Calculated properties

L10 AuPd
functional: r2SCAN
remark: doubtful: it includes the strain energy of another functional's geometry
energy of mixing from Pd and Au in the Fm-3m structure: -96.13 meV/atom

L12 Pd3Au (space group Pm-3m)
functional: rev-vdW-DF2
energy of mixing from Pd and Au in the Fm-3m structure: -56.08 meV/atom